DFT-r2SCAN predicts that Au2CdTe2 in P2_1/m has an average Au-site bond length (first coordination sphere) of 2.890 angstrom.